ScGaN2(11-20) in No. 156, 5.0 Å thick layer; PET-MAD-S 1.6 (machine-learned potential); E_surf: 1.62 J m⁻²
TiGeSi(010) in No. 44, 5.2 Å thick layer; MACE-MPA-0 (machine-learned potential) (remark: doubtful); E_surf: 1.34 J m⁻²
SnCSi(11-20) in No. 156, 3.6 Å thick layer; r²SCAN+rVV10; E_surf: 1.40 J m⁻²
Al2O3 in R-3, (11-20) surface, 9.6 Å film; r²SCAN; E_surf: 1.96 J m⁻²; vs experiment: Al2O3 (phase not stated): mean surface energy 0.905 J/m² (face)
L10 IrV in P4/mmm, (110) surface, 9.6 Å film; PBEsol; E_surf: 3.32 J m⁻²
TiHfCN(110) in No. 123, 4.4 Å thick layer; PBE; E_surf: 1.60 J m⁻²
CdZnSe2 in P3m1, (11-20) surface, 8.3 Å film; PBE (remark: doubtful: it includes the strain energy of another functional's geometry); E_surf: 0.20 J m⁻²
HfMo2Si6(001) in No. 21, 19.5 Å thick layer; rev-vdW-DF2 (remark: doubtful: it includes the strain energy of another functional's geometry); E_surf: 2.29 J m⁻²
Ga4AlPAs4(100) in No. 44, 4.0 Å thick layer; MACE-MPA-0 (machine-learned potential); E_surf: 0.57 J m⁻²
RuNiGe2 in P21, (001) surface, 14.2 Å film; PBEsol; E_surf: 2.18 J m⁻²
SnPb2Mg3Se6 in C2/m, (010) surface, 6.2 Å film; MACE-MPA-0 (machine-learned potential); E_surf: 0.40 J m⁻²
TiCu2(001) in No. 63, 4.4 Å thick layer; r²SCAN; E_surf: 1.73 J m⁻²
villiaumite (sodium fluoride), (001) slab, 9.4 Å thick layer; rSCAN (remark: doubtful: it includes the strain energy of another functional's geometry); E_surf: 0.38 J m⁻²
α-titanium(0001) in No. 194, 4.6 Å thick layer; PBE (remark: doubtful: it includes the strain energy of another functional's geometry); E_surf: 1.90 J m⁻²; vs experiment: Ti (P63/mmc): mean surface energy 1.7 J/m²
TaMnGe4 in C2/m, (100) surface, 12.2 Å film; LDA; E_surf: 1.28 J m⁻²
L10 NiCu(101) in No. 123, 12.0 Å thick layer; LDA; E_surf: 2.13 J m⁻²
monoclinic AlNbO4 in C2/m, (100) surface, 17.5 Å film; r²SCAN+SOC (remark: doubtful: it includes the strain energy of another functional's geometry); E_surf: 1.60 J m⁻²
HfNiSi2(100) in No. 31, 3.8 Å thick layer; PET-OMat-S (machine-learned potential); E_surf: 1.39 J m⁻²
AuAg3 in R-3m, (11-20) surface, 8.8 Å film; PET-OMat-S (machine-learned potential); E_surf: 0.84 J m⁻²
rock-salt PbSe in Fm-3m, (110) surface, 11.0 Å film; r²SCAN; E_surf: 0.49 J m⁻²
MgCd3(111) in No. 221, 7.7 Å thick layer; SevenNet-0 (machine-learned potential); E_surf: 0.41 J m⁻²
beta-Li2SO4 in P21/c, (100) surface, 8.1 Å film; SevenNet-0 (machine-learned potential); E_surf: 0.28 J m⁻²
Co2NiSi6(10-10) in No. 164, 9.8 Å thick layer; PET-MAD-S 1.6 (machine-learned potential); E_surf: 1.98 J m⁻²
InAlAsSb(11-20) in No. 156, 13.0 Å thick layer; PBE (remark: doubtful: it includes the strain energy of another functional's geometry); E_surf: 0.42 J m⁻²
nickel monoaluminide(10-10) in No. 166, 6.3 Å thick layer; r²SCAN (remark: doubtful: it includes the strain energy of another functional's geometry); E_surf: 1.61 J m⁻²
Al3P2As(100) in No. 31, 5.9 Å thick layer; LDA; E_surf: 1.10 J m⁻²
Pd2Au(001) in No. 63, 7.9 Å thick layer; PBEsol; E_surf: 1.71 J m⁻²
IrPd2(010) in No. 65, 5.8 Å thick layer; PBE; E_surf: 2.40 J m⁻²
ReCoSi2(001) in No. 4, 9.3 Å thick layer; MACE-MPA-0 (machine-learned potential); E_surf: 2.50 J m⁻²
NiH in Fm-3m, (110) surface, 3.9 Å film; LDA (remark: doubtful: it includes the strain energy of another functional's geometry); E_surf: 2.28 J m⁻²
InAl2BP4(11-20) in No. 156, 5.6 Å thick layer; r²SCAN; E_surf: 0.63 J m⁻²
Pt2GeSi(100) in No. 31, 7.3 Å thick layer; PET-OMAD-S (machine-learned potential); E_surf: 1.52 J m⁻²